DFT results

Crystal	Case	Method	Remark	Result
GaAs (space group F-43m) doped with 3.4×10²⁰ cm⁻³ O occupying 1.56% of the As sublattice	periodic charge-neutral doping, pristine r2SCAN lattice constants, SOC not included	TASK on r²SCAN geometries	not checked against measurements	shift of the valence band edge on doping (aligned at the host's cores) -0.035 eV; spectral weight kept by the valence band edge 96 %; share of the valence band edge on O 0.4 %
Si:In (Fd-3m, 3.12 at.% substitutional, N_In = 1.5×10²¹ cm⁻³)	periodic charge-neutral doping, pristine r2SCAN lattice constants, SOC not included	DFT (r2SCAN)	not checked against measurements	shift of the valence band edge on doping (aligned at the host's cores) 0.305 eV; spectral weight kept by the valence band edge 82 %; share of the valence band edge on In 12 %; shift of the conduction band edge on doping (aligned at the host's cores) 0.106 eV; spectral weight kept by the conduction band edge 96 %; share of the conduction band edge on In 3.9 %
bulk Ge (Fd-3m) containing B_Ge defects at a site fraction of 0.463% (2.0×10²⁰ cm⁻³)	periodic charge-neutral doping, pristine r2SCAN lattice constants, SOC not included, using the L-valley conduction band edge	TASK on r²SCAN geometries	not checked against measurements	shift of the valence band edge on doping (aligned at the host's cores) 0.020 eV; spectral weight kept by the valence band edge 100 %; share of the valence band edge on B 0.4 %; shift of the conduction band edge on doping (aligned at the host's cores) 0.008 eV; spectral weight kept by the conduction band edge 100 %; share of the conduction band edge on B 0.3 %
InGaZnO4 (R3m) with [Ta_Ga] = 7.7×10²⁰ cm⁻³ (6.25% of all Ga sites)	Ga and Zn on separate crystal planes, periodically arranged neutral dopants, cell fixed to the undoped r2SCAN one, spin-orbit interaction omitted	TASK on r²SCAN geometries	not checked against measurements	shift of the valence band edge on doping (aligned at the host's cores) -0.045 eV; spectral weight kept by the valence band edge 91 %; share of the valence band edge on Ta 0.1 %; shift of the conduction band edge on doping (aligned at the host's cores) -0.070 eV; spectral weight kept by the conduction band edge 99 %; share of the conduction band edge on Ta 0.8 %
GaAs (space group F-43m) doped with 8.1×10²⁰ cm⁻³ Si occupying 3.7% of the Ga sublattice	periodic charge-neutral doping, pristine r2SCAN lattice constants, SOC not included	DFT (r2SCAN)	not checked against measurements	shift of the valence band edge on doping (aligned at the host's cores) -0.061 eV; spectral weight kept by the valence band edge 98 %; share of the valence band edge on Si 0.4 %; shift of the conduction band edge on doping (aligned at the host's cores) -0.145 eV; spectral weight kept by the conduction band edge 85 %; share of the conduction band edge on Si 6.2 %
InP (F-43m) with 6.25% of the P atoms replaced by Ge (1.2×10²¹ cm⁻³)	neutral dopants in a periodic supercell, lattice constants fixed at the undoped r2SCAN+rVV10 values, without SOC	TASK on r²SCAN geometries	not checked against measurements	shift of the valence band edge on doping (aligned at the host's cores) 0.301 eV; spectral weight kept by the valence band edge 84 %; share of the valence band edge on Ge 13 %; shift of the conduction band edge on doping (aligned at the host's cores) 0.130 eV; spectral weight kept by the conduction band edge 97 %; share of the conduction band edge on Ge 2.5 %
Bi-substituted SnO2 (P42/mnm, 2.08% of the Sn sublattice, dopant concentration 5.7×10²⁰ cm⁻³)	periodic charge-neutral doping, pristine r2SCAN lattice constants, SOC not included	DFT (r2SCAN)	not checked against measurements; its carriers are neither clearly free nor bound	shift of the valence band edge on doping (aligned at the host's cores) -0.011 eV; spectral weight kept by the valence band edge 99 %; share of the valence band edge on Bi 0.0 %; spin splitting of the valence band edge (minority minus majority) 0.008 eV
InAs (space group F-43m) doped with 6.6×10²⁰ cm⁻³ Si occupying 3.7% of the In sublattice	neutral dopants in a periodic supercell, lattice constants fixed at the undoped r2SCAN+rVV10 values, without SOC	DFT (r2SCAN)	not checked against measurements	shift of the valence band edge on doping (aligned at the host's cores) -0.056 eV; spectral weight kept by the valence band edge 96 %; share of the valence band edge on Si 0.2 %; shift of the conduction band edge on doping (aligned at the host's cores) -0.165 eV; spectral weight kept by the conduction band edge 92 %; share of the conduction band edge on Si 3.5 %
GaAs (F-43m) with 6.25% of the Ga atoms replaced by Al (1.4×10²¹ cm⁻³)	periodic charge-neutral doping, pristine r2SCAN lattice constants, SOC not included	DFT (r2SCAN)	not checked against measurements	shift of the valence band edge on doping (aligned at the host's cores) -0.030 eV; spectral weight kept by the valence band edge 99 %; share of the valence band edge on Al 0.8 %; shift of the conduction band edge on doping (aligned at the host's cores) 0.068 eV; spectral weight kept by the conduction band edge 98 %; share of the conduction band edge on Al 1.4 %
N-doped 3C-SiC (F-43m) with 6.25% of the C sites substituted (3.0×10²¹ cm⁻³)	periodic charge-neutral doping, pristine r2SCAN lattice constants, SOC not included	DFT (r2SCAN)	not checked against measurements	shift of the valence band edge on doping (aligned at the host's cores) -0.144 eV; spectral weight kept by the valence band edge 95 %; share of the valence band edge on N 2.2 %; shift of the conduction band edge on doping (aligned at the host's cores) -0.110 eV; spectral weight kept by the conduction band edge 99 %; share of the conduction band edge on N 2.3 %
InGaZnO4 (R3m) with [Ti_Ga] = 7.7×10²⁰ cm⁻³ (6.25% of all Ga sites)	Ga and Zn on separate crystal planes, periodically arranged neutral dopants, cell fixed to the undoped r2SCAN one, spin-orbit interaction omitted	LAK on r²SCAN geometries	not checked against measurements	shift of the valence band edge on doping (aligned at the host's cores) -0.035 eV; spectral weight kept by the valence band edge 96 %; share of the valence band edge on Ti 0.2 %; shift of the conduction band edge on doping (aligned at the host's cores) 0.043 eV; spectral weight kept by the conduction band edge 99 %; share of the conduction band edge on Ti 0.4 %
4H-SiC (P63mc) doped with antimony to 1.0×10²¹ cm⁻³ (2.08% of the carbon sites)	dopants: neutral and periodic, site: hexagonal, neighbors: 4 Si, lattice: undoped r2SCAN, site symmetry: 3m, SOC: off	DFT (r2SCAN)	not checked against measurements; another form is close in energy, and other methods may prefer it	shift of the valence band edge on doping (aligned at the host's cores) 0.249 eV; spectral weight kept by the valence band edge 62 %; share of the valence band edge on Sb 21 %; shift of the conduction band edge on doping (aligned at the host's cores) -0.108 eV; spectral weight kept by the conduction band edge 97 %; share of the conduction band edge on Sb 3.6 %